Crystal  Space group  Case  Theory  Remark  Substitution energy [eV]
PdNi2Ge2  P1, #1  Pd-site In (InPd) (12-fold site), 1 in 6  PET-OMat-S (machine-learned potential)  -  1.48
Hf2Zr2VS10  C2/m  Ga substituting for Zr, 1 in 4  rVV10  -  3.62
W3B2  P4/mbm, #127  B-site P (PB), 1 in 12  r2SCAN  -  1.62
BaLa5Sb6  C2/m, #12  La-site Zr (ZrLa) (site 3 of 3), 1 in 15  HSE06  -  1.13
ScPdGe  P31m, #157  Ge-site Si (SiGe) (next to 6 Pd and 3 Sc), 1 in 9  OFR2  doubtful: it includes the strain energy of another functional's geometry  -0.28
CsK2Sb  Fm-3m  Se substituting for Sb, 1 in 8  r2SCAN  doubtful  -0.19
In3AlAs2Sb2  Amm2  Hg substituting for In (site 2 of 2), 1 in 12  PBEsol  -  0.79
β-molybdenum diboride  R-3m, #166  Mo-site vanadium, 1 in 8  optB88-vdW  doubtful: it includes the strain energy of another functional's geometry  -0.64
γ-trititanium pentoxide  -  Ti-site Cu (CuTi) (site 2 of 2), 1 in 12  PET-OMat-S (machine-learned potential)  -  3.44
Heusler LiNi2Ge  Fm-3m  Pt substituting for Ni, 1 in 16  r²SCAN+rVV10  -  -0.40
Sc6O5  C2/m, #12  O-site F (FO) (site 3 of 3), 1 in 15  HSE06  -  2.13
Ti2CoPd  P4/mmm, #123  Ti-site Hf (HfTi), 1 in 16  r2SCAN  doubtful  0.01
Pt12AuSb3  P4/mmm, #123  Pt-site Zn (ZnPt) (site 1 of 5), 1 in 24  PBEsol  -  -0.92
Sc3AgIn2  P-3m1, #164  Ag-site Cd (CdAg), 1 in 6  r²SCAN+SOC  doubtful: it includes the strain energy of another functional's geometry  -0.09
MgRh2NiN  P4/mmm  Ga substituting for Ni, 1 in 6  vdW-DF2  doubtful: it includes the strain energy of another functional's geometry  0.68
calcium magnesium nitride  P-3m1, #164  N-site Si (SiN), 1 in 12  PET-OMat-S (machine-learned potential)  -  4.25